Computed values

wurtzite AlN, Ge$_{N}$, charge +2, spin 3/2, about C3v symmetry, nucleus: Al with 4 N at 1.86 to 2.11 Å, 1 Ge at 2.44 Å and 3 Al at 2.61 Å, 2.44 Å from the atom with the most spin / DFT-HSE06 / ²⁷Al C$_Q$: 13.2 MHz / EFG asymmetry (V$_{xx}$ − V$_{yy}$)/V$_{zz}$: 0.00 / Voronoi atomic spin population ρ: 0.074 electrons / s-orbital spin population in the atom's PAW sphere: -0.004 electrons / atomic p spin population ρ$_p$ (PAW sphere): 0.013 electrons / atomic d spin population ρ$_d$ (PAW sphere): 0.018 electrons
α-Al$_2$O$_3$ (space group R-3c, rhombohedral), (H$_{i}$ + Mg$_{Al}$) complex, charge -1, spin 1/2, about C3 symmetry, nucleus: Al with 6 O at 1.86 to 1.98 Å, 2.77 Å from the atom with the most spin, mean of 3 alike / DFT-HSE06 (remark: this charge is never the stable one) / ²⁷Al C$_Q$: -3.86 MHz / EFG asymmetry (V$_{xx}$ − V$_{yy}$)/V$_{zz}$: 0.36 / Voronoi atomic spin population ρ: -0.001 electrons